Simulation summary

According to DFT-LDA, Pb2STe (Pmn21) (remark: without LO-TO splitting) has a highest phonon wavenumber at q = 0 (without LO–TO splitting) of 193 cm^-1.
According to v2-sregTM, Hf3Nb5Ru4 (I4/mmm) (-2% uniaxial strain along [001]) has a near-Fermi-level density of states (DOS, window half-width ≈ 0.4 eV) of 0.789 states/eV per atom.
At the SevenNet-0 (machine-learned potential) level, NaBaNb2O6 (P4/mmm) shows a bulk elastic modulus of 169 GPa.
According to rVV10, Hg3GeSe4 (C2) has a computed min. direct gap of 1.297 eV.